DFT results

crystal & case & theory & remark & result \\
\hline
Ti in the Σ5 (001) twist grain boundary of BCC Mo & areal solute density 1/0.99 nm⁻² & DFT (r2SCAN) & only its sign was checked against measurements & Rice-Wang ΔW$_{sep}$ per solute, most favorable free-surface site on either side of the fracture (< 0 embrittling) -0.28 eV; change in the Griffith work of interfacial separation due to the solute (most stable site on either fracture surface) -0.05 J/m^2 \\
gas-phase dissociation ClO2F⁺ (in loosely held pieces) → ClO2⁺ + F & - & ωB97M-V//ωB97X-D3(BJ) & not checked against measurements & energy of dissociation at 0 K 0.13 eV \\
aqueous cleavage of the Zn-O bond of Zn(OH)(H2O)2-OGa(OH)2(H2O) (a cluster model of an oxide of In, Ga, Zn or Sn, such as IGZO or ITO) by HF with H3O⁺ & 3 more waters included explicitly, 1 mol dm⁻³ etchant with its components already associated, metal first takes up the new ligand & ωB97M-V/SMD//B3LYP-D4 & this method missed its lab check; the metal has fewer neighbors than in many solids, so may react far more easily than its film; the metal may hold too few waters; ωB97M-V's barriers on metals are below measured ones; forms with a further bridge, which can be much lower, were left out & overall free-energy barrier ΔG‡ (25 °C, largest climb from the reactants or any earlier minimum) 26.5 kJ/mol; per-bond log10 TST rate (rate in s⁻¹) for 1 M preassociated etchant at T = 25 °C 8.2 \\
the reaction CH2OH* → CH2* + OH* on N-terminated ε-TaN(10-11) & - & r2SCAN+rVV10//rev-vdW-DF2 & the same calculation in rev-vdW-DF2 missed its lab check & activation barrier relative to the adsorbed reactant 0.46 eV \\
low-density non-crystalline InGaZnO$_4$ (mass density 5.24 g/cm³) & O atom (bonded to 1 In and 2 Ga; 3.73 Å from the defect) at interstitial H (charge +1; as a hydroxyl; nearest metals Ga at 2.4 Å, Zn at 2.4 Å, In at 3.1 Å, Ga at 3.3 Å and Ga at 3.3 Å) & LAK on r2SCAN geometries & such values missed their lab check; a learned potential made the glass & C_Q (e²qQ/h) of ¹⁷O 5.21 MHz \\
fluorinated ($\bar{1}$11) surface of monoclinic ZrO$_2$ with 18.0 F atoms per nm² & ligand transfer F* + GaCl3 → Cl* + GaFCl2, which hands Cl to a top Zr atom (originally bonded to 5 F and 3 O), periodic surface cell, 1.33 nm² in area & RPBE//r2SCAN+rVV10 & not checked against measurements; the starting site has a lower form; the surface is metastable, as it has a lower form & energy of adsorption before the reaction step (negative if bound) 0.36 eV \\
atomic F adlayer on Si-terminated TiSi(210) (b < c < a) & slab area 0.97 × 10⁻¹⁴ cm² per cell & optB88-vdW//rev-vdW-DF2 & not checked against measurements; lies above a mixture of thinner and denser layers in rev-vdW-DF2 & average formation energy per adsorbate at a coverage of 6.2 nm⁻², relative to gas-phase F$_2$ -3.96 eV; average formation energy per adsorbate at a coverage of 8.2 nm⁻², relative to gas-phase F$_2$ -3.87 eV; average formation energy per adsorbate at a coverage of 10.3 nm⁻², relative to gas-phase F$_2$ -3.82 eV; average formation energy per adsorbate at a coverage of 12.3 nm⁻², relative to gas-phase F$_2$ -3.79 eV \\
pair of neutral Ge and Ta atoms in vacuum & most stable electronic state found within the spin-unrestricted approach & scalar-relativistic r2SCAN & - & expectation value of S² at a separation of 1.4 Å 3.76; expectation value of S² at a separation of 1.5 Å 3.76; expectation value of S² at a separation of 1.6 Å 3.77; expectation value of S² at a separation of 1.8 Å 3.78; expectation value of S² at a separation of 2 Å 3.82; expectation value of S² at a separation of 2.2 Å 3.81 \\
the aqueous conversion of [As(C2O4)(OH)] (trigonal pyramidal, singlet, ligand bound by 2 carboxyl O) to [As(C2HO4)(OH)2] (trigonal pyramidal, singlet, ligand bound by 1 carboxyl O, protonated at carboxyl O) & balanced by liquid water; ligand, in any protonation state: oxalate & ωB97M-V/SMD//B3LYP-D4 with no outer waters & not checked against measurements & standard Gibbs energy difference (products − reactants) at 25 °C 13.3 kJ/mol \\
SrGeO$_3$ in its perovskite form & stress-free I4/mcm crystal, a ≤ b ≤ c along the pseudocubic cell edges & DFT (PBEsol) & the same calculation in PBEsol on the r2SCAN+rVV10 structure missed its lab check; its symmetry isn't settled; the gap is narrow, which makes responses unsure & ε$_∞$,aa 5.03; ε$_∞$ (E ∥ b) 5.03; clamped-ion dielectric constant in the c direction 4.98 \\
fluorinated monoclinic HfO2(-111), with 18.3 F per nm² & reaction Hf(PMe3)2* + 4 F* → Hf vacancy + HfF4(PMe3)2(g) at a top Hf atom (originally bonded to already come out onto the surface, 6.3 Å from its site, and has 6 F), in a rebuilt form of the surface, 1.31 nm² cell & RPBE//r2SCAN+rVV10 & not checked against measurements; a state may be metastable; the surface has many rebuilt forms, and lower ones may exist; the surface is metastable, as it has a lower form & desorption energy of the etching product 0.97 eV \\
manganese impurity at the (10$\bar{1}$3)[1$\bar{2}$10] symmetric tilt boundary in hexagonal close-packed ruthenium & areal solute density 1/0.67 nm⁻² & RPBE & only its sign in r2SCAN was checked against measurements & Rice-Wang ΔW$_{sep}$ per solute, most favorable free-surface site on either side of the fracture (< 0 embrittling) -0.37 eV \\
otherwise clean Si(001)-2×1 in which the first atom's dimer partner is one Ga atom & reaction Cl* + H* → HCl(g) (recombinative desorption) at neighbouring atoms of two dimers in one row (Si-Cl and Si-H), slab model with a 2.36 nm² lateral cell & transition-state theory on RPBE//r2SCAN+rVV10 & r2SCAN+rVV10 missed its lab check on barriers; the products lie above the transition state & log10 of the rate constant in s⁻¹ at 400 °C -4.2; log10 of the rate constant in s⁻¹ at 600 °C -0.1; log10 of the rate constant in s⁻¹ at 800 °C 2.5; log10 of the rate constant in s⁻¹ at 1000 °C 4.3 \\
amorphous In-Ga-Zn oxide (In:Ga:Zn = 2:1:1) & In atom (bonded to 5 O; to 4 O without the defect; 3.86 Å from the defect) at interstitial H (charge -1; as H on metal; nearest metals In at 1.8 Å, In at 2.3 Å, Zn at 2.4 Å, Zn at 3.0 Å and Zn at 3.1 Å) & DFT (r2SCAN) & not checked against measurements; a learned potential made the glass; usually not the lowest form at this charge; without the cell's charged background, about 0.2 eV higher per unit of positive charge; with the core hole its sign may differ & initial-state ΔBE(In 1s) vs. the In mean in the defect-free film 0.22 eV; initial-state contribution to the In 1s binding energy shift, referenced to the same atom with no defect present -0.51 eV \\
the gas-phase dissociative electron attachment e⁻ + ZnMe(SiH3) → ZnMe + SiH3⁻ & - & PBE0-D3(BJ)//ωB97X-D3(BJ) & not checked against measurements & thermochemical threshold E$_{th}$(0 K) 1.57 eV \\
short-circuited TiN(111)/Ga$_{0.67}$Sc$_{0.33}$N(0001)/TiN(111) capacitor with a wurtzite film and N-terminated electrodes & thickness = 8 cation planes, lower-concentration cation in ordered zigzag chains, misfit strain applied to the rock-salt TiN electrodes, abrupt interfaces and a single domain assumed & r2SCAN+rVV10 & not checked against measurements & algebraically smaller principal strain of the electrode made commensurate with the film (compression negative) -4.1 %; algebraically larger principal strain of the electrode made commensurate with the film (compression negative) -4.1 % \\